Within DD-PBE0 on HSE06 geometries, a Ba-for-Zr substitution in monoclinic zirconium(IV) oxide [No. 14] (charge -1, spin 1/2, about C1 symmetry, nucleus: Zr with 7 O at 2.05 to 2.23 Å, 2.19 Å from the atom with the most spin) (remark: this charge is never the stable one; the isotropic part is numerically unsure by about 3 MHz; the isotropic part lacks core polarization) is found to have a ⁹¹Zr Fermi contact term A_iso of 5.37 MHz.